Formula & System & Functional & Remark & Result \\
\hline
GaMe3 adsorbed on AlN(0001), with three F for every four top Al atoms & coverage 1.00 per nm², intact & RPBE-D3//r2SCAN+rVV10 & not checked against measurements; the slab has an unscreened polarization field; at best metastable, as a reacted form is lower in r2SCAN+rVV10; a bond of the surface opens & energy of adsorption, negative when adsorption is favorable -1.90 eV \\
MoF6 adsorbed on bare MgO(100) & coverage 0.71 per nm², intact & r2SCAN+rVV10 & not checked against measurements; a bond of the surface opens & energy of adsorption, negative when adsorption is favorable -2.39 eV \\
Ti(OiPr)4 adsorbed on hydroxylated wurtzite ZnO(0001), with 5.6 bridging OH per nm² & coverage 0.69 per nm², intact & ωB97M-V//r2SCAN+rVV10 & not checked against measurements; partly dissociated, with a bond stretched by over 18%; the slab has an unscreened polarization field; a bond of the surface opens & energy of adsorption, negative when adsorption is favorable -2.68 eV \\
HCOOH adsorbed on bare hexagonal La2O3(0001) & coverage 0.83 per nm², intact & ωB97M-V//r2SCAN+rVV10 & at best metastable, as a reacted form is lower in r2SCAN+rVV10; a bond of the surface opens & energy of adsorption, negative when adsorption is favorable -1.11 eV \\
incoming F atom adsorbed on Rh(111) with 9.9 F per nm² already on the surface & 1.01 nm² cell & optB88-vdW//rev-vdW-DF2 & the same calculation in rev-vdW-DF2 missed its lab check on clean surfaces & E_ad (negative = bound) -3.01 eV; ΔE_ads relative to the clean surface (positive = weaker adsorption) 0.73 eV \\
RhCl3 adsorbate on the RhAl(110) slab with mixed Al–Rh termination and a pre-existing adlayer of 3.0 CH3CH(CH2)CH3 units per nm² & 1.01 nm² cell & optB88-vdW//rev-vdW-DF2 & the same calculation in rev-vdW-DF2 missed its lab check on clean surfaces; the layer rearranges into a higher form than its reference, and a lower one may exist; an adsorbed state may be short-lived; it may split as it lands & E_ad (negative = bound) -4.69 eV; ΔE_ads relative to the clean surface (positive = weaker adsorption) -0.09 eV \\
CH3OH adsorbed on Mo(110) precovered with 1.1 PhMe per nm² & 1.75 nm² cell & optB88-vdW//rev-vdW-DF2 & the same calculation in rev-vdW-DF2 missed its lab check on clean surfaces & E_ad (negative = bound) -0.79 eV \\
Co(iPr-amd)2 adsorbed on Co/Si-terminated CoSi(100) precovered with 0.6 iPr-amd per nm² & 1.56 nm² cell, iPr-amd: N,N'-diisopropylacetamidinate & rev-vdW-DF2 & this method missed its lab check on clean surfaces; an adsorbed state may be short-lived & E_ad (negative = bound) -2.91 eV \\
SiH3Cl adsorbed on the CH2CHCH2-precovered Si-terminated NiSi2(111) surface (5.2 CH2CHCH2/nm²) & 1.15 nm² cell & optB88-vdW//rev-vdW-DF2 & the same calculation in rev-vdW-DF2 missed its lab check on clean surfaces; the surface itself rearranges; the layer has a lower arrangement that the search missed; the search may have missed a lower arrangement of the layer & E_ad (negative = bound) -0.42 eV; ΔE_ads relative to the clean surface (positive = weaker adsorption) -0.06 eV \\
adsorbed I atom on the Si-terminated Mo3Si(110) surface precovered with 3.7 N(CH3)2/nm² & 1.35 nm² cell & RPBE//rev-vdW-DF2 & the same calculation in rev-vdW-DF2 missed its lab check on clean surfaces; the search may have missed a lower arrangement of the layer & E_ad (negative = bound) -1.85 eV; ΔE_ads relative to the clean surface (positive = weaker adsorption) 0.17 eV \\
Zr(NMe2)4 adsorbed on GaN(0001), with NH2 on three in four of the top Ga atoms and NH3 on the rest & coverage 0.95 per nm², intact & HSE06-D3//r2SCAN+rVV10 & not checked against measurements; the slab has an unscreened polarization field & energy of adsorption, negative when adsorption is favorable -0.82 eV \\
H2(ads) on (Al,Co)-terminated CoAl(110) with H preadsorbed at 6.6 nm⁻² & 0.91 nm² cell & RPBE//rev-vdW-DF2 & the same calculation in rev-vdW-DF2 missed its lab check on clean surfaces; a stray imaginary mode, so a lower structure may lie near; an adsorbed state may be short-lived; only a state on top of the layer, and a chemisorbed one may have been missed & E_ad (negative = bound) 0.01 eV \\
O2 on O-precovered Pt(111) (quarter monolayer, fcc hollows, 2×2 periodicity) & coverage 0.94 per nm², intact & r2SCAN+rVV10 & not checked against measurements & energy of adsorption, negative when adsorption is favorable -0.39 eV \\
SiMe3(NMe2) adsorbed on β-Si3N4(10-10) with 4.5 NH2 and 4.5 NH per nm² & coverage 0.76 per nm², intact & ωB97M-V//r2SCAN+rVV10 & not checked against measurements & energy of adsorption, negative when adsorption is favorable -0.78 eV \\
CO adsorbed on Si-terminated IrSi(011) (axes b < a < c) precovered with 15.3 Si per nm² & 1.57 nm² cell & rev-vdW-DF2 & this method missed its lab check on clean surfaces; the surface itself rearranges; the layer is metastable & E_ad (negative = bound) -1.10 eV; ΔE_ads relative to the clean surface (positive = weaker adsorption) 0.41 eV \\
HCOOH adsorbed on bare GaAs(110) & coverage 0.74 per nm², intact & ωB97M-V//r2SCAN+rVV10 & the same calculation in r2SCAN+rVV10 missed its lab check & energy of adsorption, negative when adsorption is favorable -0.91 eV \\
HI on the Si-terminated tetragonal WSi2(112) surface at an initial I coverage of 6.4 atoms/nm² & 1.24 nm² cell & RPBE//rev-vdW-DF2 & the same calculation in rev-vdW-DF2 missed its lab check on clean surfaces; the surface itself rearranges & E_ad (negative = bound) 0.07 eV \\
Si3H8 adsorbed on Si-terminated CoSi2(111) precovered with 3.4 acac per nm² & 1.49 nm² cell, acac: acetylacetonate & rev-vdW-DF2 & this method missed its lab check on clean surfaces; the layer has a lower arrangement that the search missed & E_ad (negative = bound) -0.35 eV \\
H2 adsorbed on Al-terminated D023-ZrAl3(110) & - & rev-vdW-DF2 & this method missed its lab check & E_ad (negative = bound) -0.06 eV \\
Al(CH3)2Cl adsorbed on Al-terminated RuAl(100) precovered with 1.9 chd per nm² & 1.61 nm² cell, chd: 1,3-cyclohexadiene & RPBE//rev-vdW-DF2 & the same calculation in rev-vdW-DF2 missed its lab check on clean surfaces & E_ad (negative = bound) -0.48 eV \\
AlI3 on Al3Sc(111) with mixed Al/Sc termination and a Me-amd precoverage of 2.5 per nm² & 2.03 nm² cell, Me-amd: N,N'-dimethylacetamidinate & optB88-vdW//rev-vdW-DF2 & the same calculation in rev-vdW-DF2 missed its lab check on clean surfaces; an adsorbed state may be short-lived; it may split as it lands & E_ad (negative = bound) -2.17 eV \\
CH3C(CH2)CH3 adsorbate on the Hf/N-terminated HfN(100) facet & - & RPBE//rev-vdW-DF2 & the same calculation in rev-vdW-DF2 missed its lab check & E_ad (negative = bound) -0.03 eV; formation energy w.r.t. CH4(g) + H2(g) 3.65 eV \\
Cu(acac)2 adsorbed on Al-terminated θ-CuAl2(001) precovered with 5.5 C2H5 per nm² & 1.83 nm² cell, acac: acetylacetonate & RPBE//rev-vdW-DF2 & the same calculation in rev-vdW-DF2 missed its lab check on clean surfaces; the surface itself rearranges; the layer rearranges into a higher form than its reference, and a lower one may exist; an adsorbed state may be short-lived; it may split as it lands & E_ad (negative = bound) 3.86 eV \\
CF4 adsorbed on Ir(100) & - & RPBE//rev-vdW-DF2 & the same calculation in rev-vdW-DF2 missed its lab check & E_ad (negative = bound) 0.08 eV; formation energy taking HF(g), CH4(g) and H2(g) as reference states 3.05 eV \\